DFT results

Ba2MgZn3Ga4 in P-4m2
functional: r²SCAN
stiffness matrix element C11: 93.4 GPa
stiffness matrix element C12: 18.8 GPa
stiffness matrix element C13: 34.7 GPa
stiffness matrix element C33: 79.5 GPa
stiffness matrix element C44: 42.0 GPa
stiffness matrix element C66: 26.7 GPa

VMoRhPt in Pmmm
functional: r²SCAN
stiffness matrix element C44: 183 GPa
stiffness matrix element C55: 178 GPa
stiffness matrix element C66: 239 GPa

Ba3In2TeO9 in P-3m1
functional: r²SCAN
stiffness matrix element C11: 231 GPa
stiffness matrix element C12: 84.3 GPa
stiffness matrix element C13: 78.4 GPa
stiffness matrix element C33: 248 GPa
stiffness matrix element C44: 72.2 GPa
stiffness matrix element C14: 5.4 GPa

La3YZr4O14 in R-3m
functional: r²SCAN
stiffness matrix element C11: 285 GPa
stiffness matrix element C12: 110 GPa
stiffness matrix element C13: 111 GPa
stiffness matrix element C33: 306 GPa
stiffness matrix element C44: 92.2 GPa
stiffness matrix element C14: 1.9 GPa

FeGa2S4 in I-4
functional: r²SCAN
stiffness matrix element C16: 7.2 GPa

Ti2FeAs in P21/m
functional: r²SCAN
stiffness matrix element C44: 111 GPa
stiffness matrix element C55: 64.5 GPa
stiffness matrix element C66: 99.7 GPa
stiffness matrix element C15: -18.2 GPa
stiffness matrix element C25: 16.2 GPa
stiffness matrix element C35: -17.5 GPa

CaMnO2 in R-3m
functional: r2SCAN+U
stiffness matrix element C11: 231 GPa
stiffness matrix element C12: 99.8 GPa
stiffness matrix element C13: 81.7 GPa
stiffness matrix element C33: 238 GPa
stiffness matrix element C44: 65.4 GPa
stiffness matrix element C14: -15.8 GPa

Cu2SnF8 in C2/m
functional: r²SCAN
stiffness matrix element C11: 119 GPa
stiffness matrix element C12: 26.3 GPa
stiffness matrix element C13: 36.7 GPa
stiffness matrix element C22: 147 GPa
stiffness matrix element C23: 53.5 GPa
stiffness matrix element C33: 79.8 GPa

MgTi4N5 in Immm
functional: r²SCAN
stiffness matrix element C44: 200 GPa
stiffness matrix element C55: 202 GPa
stiffness matrix element C66: 196 GPa

CrTaTe4 in C2/m
functional: r2SCAN+rVV10
stiffness matrix element C46: -11.7 GPa

Ti3Al7 in C2/m
functional: r²SCAN
stiffness matrix element C46: -0.7 GPa

ordered Zr0.75Ti0.25Mn2 in P1
functional: r²SCAN
stiffness matrix element C45: 0.2 GPa
stiffness matrix element C46: 0.9 GPa
stiffness matrix element C56: 8.7 GPa

W3RuIr2 in P4/mmm
functional: r²SCAN
stiffness matrix element C11: 688 GPa
stiffness matrix element C12: 113 GPa
stiffness matrix element C13: 240 GPa
stiffness matrix element C33: 575 GPa
stiffness matrix element C44: 214 GPa
stiffness matrix element C66: 98.1 GPa

NaBaP3O9·3H2O in P-1
functional: r²SCAN
stiffness matrix element C45: 1.8 GPa
stiffness matrix element C46: -1.8 GPa
stiffness matrix element C56: 1.0 GPa

RbBiS2 in R-3m
functional: r2SCAN+rVV10
stiffness matrix element C11: 80.8 GPa
stiffness matrix element C12: 22.7 GPa
stiffness matrix element C13: 29.8 GPa
stiffness matrix element C33: 73.2 GPa
stiffness matrix element C44: 29.7 GPa
stiffness matrix element C14: 14.0 GPa

Sc3Ge2 in R-3
functional: r²SCAN
stiffness matrix element C15: 6.0 GPa

C12H10N2S2Sn in P-1
functional: r2SCAN+rVV10
stiffness matrix element C24: 1.9 GPa
stiffness matrix element C25: 1.2 GPa
stiffness matrix element C26: 0.7 GPa
stiffness matrix element C34: 1.2 GPa
stiffness matrix element C35: 0.3 GPa
stiffness matrix element C36: 0.0 GPa

Sc2Mn3Fe in Cmcm
functional: r²SCAN
stiffness matrix element C44: 56.3 GPa
stiffness matrix element C55: 56.5 GPa
stiffness matrix element C66: 61.1 GPa

FePd8Al2 in C2/m
functional: r²SCAN
stiffness matrix element C44: 64.3 GPa
stiffness matrix element C55: 27.4 GPa
stiffness matrix element C66: 77.2 GPa
stiffness matrix element C15: -18.7 GPa
stiffness matrix element C25: 17.7 GPa
stiffness matrix element C35: 8.2 GPa

Ba2Sn8Bi in P-1
functional: r²SCAN
stiffness matrix element C44: 17.7 GPa
stiffness matrix element C55: 24.6 GPa
stiffness matrix element C66: 19.6 GPa
stiffness matrix element C14: 4.9 GPa
stiffness matrix element C15: -5.3 GPa
stiffness matrix element C16: 3.7 GPa

BaPbHgO2Br2 in Cm
functional: r2SCAN+rVV10
stiffness matrix element C46: -1.4 GPa

C2H6N4O in P21/c
functional: r2SCAN+rVV10
stiffness matrix element C46: 4.8 GPa

SrBiVO5 in P-1
functional: r²SCAN
stiffness matrix element C11: 75.5 GPa
stiffness matrix element C12: 22.9 GPa
stiffness matrix element C13: 24.7 GPa
stiffness matrix element C22: 96.4 GPa
stiffness matrix element C23: 15.3 GPa
stiffness matrix element C33: 98.9 GPa

Sc2Co2Si in C2/c
functional: r²SCAN
stiffness matrix element C44: 46.1 GPa
stiffness matrix element C55: 58.9 GPa
stiffness matrix element C66: 68.5 GPa
stiffness matrix element C15: -18.0 GPa
stiffness matrix element C25: 13.2 GPa
stiffness matrix element C35: -9.1 GPa

α-LiUO2(AsO4)
functional: r²SCAN
stiffness matrix element C11: 78.0 GPa
stiffness matrix element C12: 30.3 GPa
stiffness matrix element C13: 48.1 GPa
stiffness matrix element C22: 69.2 GPa
stiffness matrix element C23: 44.9 GPa
stiffness matrix element C33: 94.0 GPa

orthorhombic perovskite EuRhO3
functional: r²SCAN
stiffness matrix element C44: 46.1 GPa
stiffness matrix element C55: 104 GPa
stiffness matrix element C66: 80.6 GPa

BaAgAuF6 in C2
functional: r²SCAN
stiffness matrix element C46: -0.3 GPa

CuCrGeS4 in Imma
functional: r²SCAN
stiffness matrix element C11: 164 GPa
stiffness matrix element C12: 45.2 GPa
stiffness matrix element C13: 69.2 GPa
stiffness matrix element C22: 173 GPa
stiffness matrix element C23: 72.9 GPa
stiffness matrix element C33: 147 GPa

TaMn2B4 in Immm
functional: r²SCAN
stiffness matrix element C11: 609 GPa
stiffness matrix element C12: 151 GPa
stiffness matrix element C13: 94.9 GPa
stiffness matrix element C22: 468 GPa
stiffness matrix element C23: 116 GPa
stiffness matrix element C33: 570 GPa

ScPtSi3 in P2/m
functional: r²SCAN
stiffness matrix element C44: 56.4 GPa
stiffness matrix element C55: 75.5 GPa
stiffness matrix element C66: 54.7 GPa
stiffness matrix element C15: -13.4 GPa
stiffness matrix element C25: 10.9 GPa
stiffness matrix element C35: -8.9 GPa

D022 VPt3
functional: r²SCAN
stiffness matrix element C11: 368 GPa
stiffness matrix element C12: 216 GPa
stiffness matrix element C13: 196 GPa
stiffness matrix element C33: 362 GPa
stiffness matrix element C44: 143 GPa
stiffness matrix element C66: 174 GPa

Y6InAs2Se3 in C2/m
functional: r2SCAN+rVV10
stiffness matrix element C44: 77.1 GPa
stiffness matrix element C55: 39.4 GPa
stiffness matrix element C66: 35.3 GPa
stiffness matrix element C15: 17.4 GPa
stiffness matrix element C25: -10.3 GPa
stiffness matrix element C35: -8.0 GPa